{"compound": "RuNi", "system": "(110) film, about 9 Å thick ({100} on the underlying cubic axes), with Fe for the outermost Ru", "method": "PW91", "mean density of states in a window of roughly ±0.2 eV centred on EF [states/eV per atom]": 1.282, "spin polarisation of the electronic states near the Fermi level [%]": -31.46, "largest local magnetic moment (spin contribution) [μB]": 3.124}
{"compound": "NbIrSi", "space_group": "Pnma", "system": "(001) surface, 7.3 Å film", "method": "PBEsol", "mean density of states in a window of roughly ±0.2 eV centred on EF [states/eV per atom]": 0.759}
{"compound": "monoclinic SrHfRu4Si4(010) surface", "space_group": "C2/m", "system": "film 6.2 angstroms in thickness", "method": "optB88-vdW", "mean density of states in a window of roughly ±0.2 eV centred on EF [states/eV per atom]": 0.635}
{"compound": "hcp Ag(0001) surface", "system": "film 9.5 angstroms in thickness", "method": "WC", "mean density of states in a window of roughly ±0.2 eV centred on EF [states/eV per atom]": 0.306}
{"compound": "CoFe", "space_group": "Cmmm", "system": "(100) surface, 5.6 Å film", "method": "PBEsol", "mean density of states in a window of roughly ±0.2 eV centred on EF [states/eV per atom]": 1.086, "spin polarisation of the electronic states near the Fermi level [%]": -66.55, "largest local magnetic moment (spin contribution) [μB]": 2.892}
{"compound": "anti-CdI2-type Ti2O", "space_group": "P-3m1", "system": "(11-20) surface, 5.9 Å film", "method": "PBEsol", "mean density of states in a window of roughly ±0.2 eV centred on EF [states/eV per atom]": 1.008}
{"compound": "monoclinic ordered Ta0.5Nb0.5Al3(010) surface", "space_group": "C2/m", "system": "film 5.8 angstroms in thickness", "method": "r2SCAN", "mean density of states in a window of roughly ±0.2 eV centred on EF [states/eV per atom]": 0.577}
{"compound": "Ru2Al3", "space_group": "I4/mmm", "method": "PBE", "mean density of states in a window of roughly ±0.2 eV centred on EF [states/eV per atom]": 0.257}
{"compound": "tetragonal Be3Ni(100) surface", "space_group": "I4/mmm", "system": "film 7.8 angstroms in thickness", "method": "r2SCAN", "mean density of states in a window of roughly ±0.2 eV centred on EF [states/eV per atom]": 0.276}
{"compound": "rhombohedral ordered Ta0.5Nb0.5C", "space_group": "R-3m", "method": "PBEsol", "mean density of states in a window of roughly ±0.2 eV centred on EF [states/eV per atom]": 0.337, "⟨vF⟩ [10⁵ m/s]": 7.686}
{"compound": "cubic Fe(110) surface", "space_group": "Fm-3m", "system": "film 10.8 angstroms in thickness", "method": "PW91", "remark": "doubtful", "mean density of states in a window of roughly ±0.2 eV centred on EF [states/eV per atom]": 1.920}
{"compound": "Zr2N", "space_group": "P42/mnm", "system": "(001) surface, 6.6 Å film", "method": "rev-vdW-DF2", "mean density of states in a window of roughly ±0.2 eV centred on EF [states/eV per atom]": 0.965}
{"compound": "hcp Cd(0001) surface", "space_group": "P6_3/mmc", "system": "film 15.9 angstroms in thickness", "method": "PBEsol+D3(BJ)", "remark": "doubtful", "mean density of states in a window of roughly ±0.2 eV centred on EF [states/eV per atom]": 0.275}
{"compound": "RuO2", "space_group": "P42/mnm", "system": "(100) surface, 4.5 Å film", "method": "AM05", "mean density of states in a window of roughly ±0.2 eV centred on EF [states/eV per atom]": 0.935}
{"compound": "orthorhombic PdNiSi2(100) surface", "space_group": "Pmn2_1", "system": "film 10.2 angstroms in thickness", "method": "PBE", "mean density of states in a window of roughly ±0.2 eV centred on EF [states/eV per atom]": 0.394}
{"compound": "TlAuP2", "space_group": "R3m", "system": "(11-20) surface, 8.1 Å film", "method": "r2SCAN", "mean density of states in a window of roughly ±0.2 eV centred on EF [states/eV per atom]": 0.488}